DFT results

GaIn2B6 (R-3m) | vdW-DF-cx+SOC | density of states N(E) averaged over approximately EF ± 0.2 eV: 0.279 states/eV per atom
Zn3InAu2 (P-4m2) | MS2 (remark: doubtful) | density of states N(E) averaged over approximately EF ± 0.2 eV: 0.316 states/eV per atom
BiZrSc (I4/mmm) | PET-OMAD-S (machine-learned potential) | bulk modulus: 78 GPa
InCuSiS4 (I-4) | r²SCAN | wavenumber of the lowest-lying optical phonon at the Brillouin zone centre (negative if imaginary): 84.50 cm^-1 | mean electronic dielectric constant ε∞: 6.219 | mean long-wavelength refractive index: 2.494
Zn2Cd2Se3Te (Pm) | PBEsol | V/N: 26.5 A^3/atom
ZnPt2Zr (P4/mmm) | SevenNet-0 (machine-learned potential) | V/N: 16.7 A^3/atom
MgCd3Se3Te (P3m1) | PBEsol | elastic modulus C13: 34.00 GPa | elastic modulus C33: 76.49 GPa | elastic modulus C44: 11.67 GPa | polycrystalline Poisson's ratio ν (Hill average): 0.366 | polycrystalline longitudinal sound velocity: 3.572 km/s | S-wave velocity of the polycrystalline material: 1.641 km/s
aluminium monosulfide (AlS) (P6_3/mmc), pressurized to 3 GPa | HSE06+D3 | calculated lowest direct bandgap: 3.097 eV
GaAl3Se6 (Cm) | HSE06 | calculated Eg: 2.97 eV
AgSiSb (R3m) | PET-OMat-S (machine-learned potential) | Hill shear modulus: 17.08 GPa | E_Hill: 45.13 GPa | elastic modulus C11: 65.48 GPa | elastic modulus C12: 16.80 GPa | elastic modulus C13: 19.88 GPa | elastic modulus C33: 165.7 GPa
Ca2SrBaO2Se2 (P3m1), at the lattice parameters of BaSrCa2O2S2 | MACE-MPA-0 (machine-learned potential) (remark: without LO-TO splitting) | top zone-centre optical mode: 559 cm^-1
Au2Cs2Se3S (Amm2) | HLE17 | calculated Eg: 1.17 eV
CaVZnF6 (P312), +2.4% biaxial strain in the (0001) plane | CAM-B3LYP (remark: without LO-TO splitting) | top zone-centre optical mode: 442 cm^-1
GaInB2N4 (Amm2) | PET-MAD-S 1.6 (machine-learned potential) | bulk modulus: 233 GPa
GeSi4C5 (I-4) | PBEsol | mean long-wavelength refractive index: 2.699
Sc2In2AlN5 (R3m) | PBEsol | V/N: 11.2 A^3/atom
AgPdSrBa (F-43m) | LDA | density of states N(E) averaged over approximately EF ± 0.2 eV: 0.532 states/eV per atom | mean carrier speed at the Fermi energy: 5.582 10⁵ m/s
Al2YSc2N5 (R3m) | LDA | formation energy per atom: -1.84 eV atom⁻¹
La2W4Pb3SiC2 (I4mm) | LAK | density of states N(E) averaged over approximately EF ± 0.4 eV: 0.479 states/eV per atom
TiHfCa2Sb4 (P2/m) | HSE06 | calculated Eg: 0.00 eV
ZrHf2Ru (P4mm) | HSE06 | ΘD (elastic): 307.9 K
MgCd2STe2 (P3m1) | PBEsol | wavenumber of the lowest-lying optical phonon at the Brillouin zone centre (negative if imaginary): 27.40 cm^-1 | average lattice thermal conductivity at 300 K: 4.124 W m⁻¹ K⁻¹ | lattice thermal conductivity κ⊥ (normal to c) at 300 K: 4.257 W m⁻¹ K⁻¹ | lattice contribution to the c-axis thermal conductivity at 300 K: 3.858 W m⁻¹ K⁻¹ | Tr(κL)/3 at 300 K with zero isotopic mass variance: 4.195 W m⁻¹ K⁻¹
tetragonal BaO2 (I4/mmm), +3.6% shear strain between [001] and [110] | PBEsol | wavenumber of the lowest-lying optical phonon at the Brillouin zone centre (negative if imaginary): 161.1 cm^-1 | mean electronic dielectric constant ε∞: 3.683 | mean long-wavelength refractive index: 1.919; vs expt.: unstrained BaO2 (I4/mmm): refractive index 1.775 (at 589 nm, middle principal value)
Sn3Si5GeC3 (Cm) | r²SCAN | mean nearest-neighbor distance dNN(Ge): 1.999 angstrom | mean nearest-neighbor distance dNN(Si): 2.138 angstrom